| crystal | method | average volume per atom [A^3/atom] |
|---|---|---|
| pyrochlore Mn2In2O7 | r2SCAN+U | 10.5 |